Simulation summary

compound & case & functional & remark & result \\
\hline
gaseous CoCp(CO)2 & name: dicarbonyl(cyclopentadienyl)cobalt & ωB97M-V//ωB97X-D3(BJ) & - & energy of the relaxed cation relative to the cation at the neutral geometry -0.51 eV \\
gaseous HfF2(NH2) & name: amidodifluorohafnium & ωB97M-V//ωB97X-D3(BJ) & - & energy of the relaxed cation relative to the cation at the neutral geometry -0.24 eV; anion energy change on optimisation from the neutral molecule's geometry 0.01 eV \\
gaseous SnH(OH)2 & name: hydridodihydroxotin & ωB97M-V//ωB97X-D3(BJ) & - & energy of the relaxed cation relative to the cation at the neutral geometry -1.06 eV; anion energy change on optimisation from the neutral molecule's geometry -0.68 eV \\
gaseous WCl5(OEt) & name: pentachloro(ethoxo)tungsten & ωB97M-V//ωB97X-D3(BJ) & the ion is at best metastable & energy of the relaxed cation relative to the cation at the neutral geometry -1.05 eV \\
gaseous BHEt & name: ethylhydridoboron & ωB97M-V//ωB97X-D3(BJ) & - & energy of the relaxed cation relative to the cation at the neutral geometry -1.06 eV \\
gaseous SeHEt & name: ethylhydridoselenium & ωB97M-V//ωB97X-D3(BJ) & - & energy of the relaxed cation relative to the cation at the neutral geometry -0.03 eV \\
gaseous 1,3-C4F6 & name: hexafluoro-1,3-butadiene & ωB97M-V//ωB97X-D3(BJ) & - & energy of the relaxed cation relative to the cation at the neutral geometry -0.97 eV \\
gaseous FeBr2 & name: iron dibromide & ωB97M-V//ωB97X-D3(BJ) & - & energy of the relaxed cation relative to the cation at the neutral geometry -0.17 eV; anion energy change on optimisation from the neutral molecule's geometry -0.02 eV \\
gaseous NOI & name: iodooxonitrogen & ωB97M-V//ωB97X-D3(BJ) & - & energy of the relaxed cation relative to the cation at the neutral geometry -0.47 eV; energy change of the anion on relaxation from the neutral geometry (anion consists of weakly bound fragments) -0.89 eV \\
gaseous MoCpCl & name: chloro(cyclopentadienyl)molybdenum & ωB97M-V//ωB97X-D3(BJ) & - & energy of the relaxed cation relative to the cation at the neutral geometry -0.22 eV; anion energy change on optimisation from the neutral molecule's geometry -0.03 eV \\
gaseous GeOF2 & name: difluorooxogermanium & ωB97M-V//ωB97X-D3(BJ) & - & energy of the relaxed cation relative to the cation at the neutral geometry -0.48 eV; anion energy change on optimisation from the neutral molecule's geometry -1.40 eV \\
gaseous GeClBr2 & name: dibromochlorogermyl radical & ωB97M-V//ωB97X-D3(BJ) & - & energy of the relaxed cation relative to the cation at the neutral geometry -1.07 eV; anion energy change on optimisation from the neutral molecule's geometry -0.87 eV \\